- TaRu3Si2 in P4/mmm, tetragonal: DFT (r2SCAN) free-carrier plasma frequency 5.55 eV, root-mean-square Fermi velocity 5.28 ×10⁵ m/s, ρλ 9.81 ×10⁻¹⁶ Ω m², ħω_p,min 2.88 eV, highest plasma frequency ωp in any direction 6.48 eV, product of resistivity and electron mean free path along the most favourable axis 7.12 ×10⁻¹⁶ Ω m²
- Sc6Ag3Zn in P21/m: DFT (r2SCAN) free-carrier plasma frequency 1.60 eV, root-mean-square Fermi velocity 1.57 ×10⁵ m/s, ρλ 33.6 ×10⁻¹⁶ Ω m², ħω_p,min 1.41 eV, highest plasma frequency ωp in any direction 1.72 eV, product of resistivity and electron mean free path along the most favourable axis 29.3 ×10⁻¹⁶ Ω m²
- La2Pd6Ge3 in P-62m, hexagonal: DFT (r2SCAN) free-carrier plasma frequency 3.19 eV, root-mean-square Fermi velocity 3.38 ×10⁵ m/s, ρλ 20.3 ×10⁻¹⁶ Ω m², ħω_p,min 3.18 eV, highest plasma frequency ωp in any direction 3.21 eV, product of resistivity and electron mean free path along the most favourable axis 17.1 ×10⁻¹⁶ Ω m²
- Y2Pd3Au3 in R32, rhombohedral: DFT (r2SCAN) free-carrier plasma frequency 4.27 eV, root-mean-square Fermi velocity 5.20 ×10⁵ m/s, ρλ 15.1 ×10⁻¹⁶ Ω m², ħω_p,min 4.20 eV, highest plasma frequency ωp in any direction 4.31 eV, product of resistivity and electron mean free path along the most favourable axis 14.7 ×10⁻¹⁶ Ω m²
- CoCu3Ga6 in P3m1, trigonal: DFT (r2SCAN) free-carrier plasma frequency 5.11 eV, root-mean-square Fermi velocity 7.96 ×10⁵ m/s, ρλ 16.3 ×10⁻¹⁶ Ω m², ħω_p,min 2.96 eV, highest plasma frequency ωp in any direction 5.90 eV, product of resistivity and electron mean free path along the most favourable axis 12.5 ×10⁻¹⁶ Ω m²
- LaZn6 in Pnma, orthorhombic: DFT (r2SCAN) free-carrier plasma frequency 3.25 eV, root-mean-square Fermi velocity 4.37 ×10⁵ m/s, ρλ 22.3 ×10⁻¹⁶ Ω m², ħω_p,min 2.87 eV, highest plasma frequency ωp in any direction 3.69 eV, product of resistivity and electron mean free path along the most favourable axis 17.8 ×10⁻¹⁶ Ω m²
- Os2B3 in P63/mmc, hexagonal: DFT (r2SCAN) free-carrier plasma frequency 4.93 eV, root-mean-square Fermi velocity 7.28 ×10⁵ m/s, ρλ 15.8 ×10⁻¹⁶ Ω m², ħω_p,min 3.76 eV, highest plasma frequency ωp in any direction 5.43 eV, product of resistivity and electron mean free path along the most favourable axis 13.5 ×10⁻¹⁶ Ω m²
- SrNi2GeN in Cmcm, orthorhombic: DFT (r2SCAN) free-carrier plasma frequency 2.96 eV, root-mean-square Fermi velocity 3.16 ×10⁵ m/s, ρλ 20.9 ×10⁻¹⁶ Ω m², ħω_p,min 2.50 eV, highest plasma frequency ωp in any direction 3.33 eV, product of resistivity and electron mean free path along the most favourable axis 18.1 ×10⁻¹⁶ Ω m²